Computed values

BaPt$_2$In$_2$ (space group I4/mmm) / DFT-r2SCAN / 300 K lattice-scattering resistivity in the basal plane: 16.87 μΩ·cm / phonon resistivity ρ$_{ph}$ parallel to c at room temperature: 26.50 μΩ·cm / electron-phonon coupling parameter: 0.477 / electron mean free path (EMFP) at room temperature: 7.065 nm
Ta$_3$NbAl$_4$ (space group Pm) / DFT-PBEsol / V/N: 16.4 Å³ per atom
HfZr$_3$H$_8$ (space group I4/mmm) / DFT-r2SCAN / V/N: 9.0 Å³ per atom
BaMg$_2$H$_6$ (space group P4/mmm) / vdW-DF-C09 (remark: doubtful) / hole effective mass (harmonic mean over directions): 0.587 m_0
B2 NiMn (space group Pm-3m), +1.6% uniaxial strain along [110] / DFT-PBEsol (remark: without LO-TO splitting) / top zone-centre optical mode: 262 cm-1
Ti$_3$MoSi$_2$ (space group Fmm2), uniaxial [010] strain of -1% / MS-B86bl / N(E) within ~0.2 eV of E$_F$: 0.746 states/eV per atom / E$_{strain}$: 1.494 meV/atom / uniaxial tensile stress (negative in compression): -2.979 GPa
silver aluminum diselenide (AgAlSe$_2$) (space group P3m1), uniaxial [1$\bar{1}$00] strain of -1.5% / DFT-HSE06 (remark: without LO-TO splitting) / top zone-centre optical mode: 372 cm-1
K$_2$RuO$_2$Cl$_4$ (space group I4/mmm) / PBEsol+DMFT / largest paramagnetic-state d-shell local moment at long times: 0.115 μ_B / maximum short-time (τ = 0) d-shell moment: 1.534 μ_B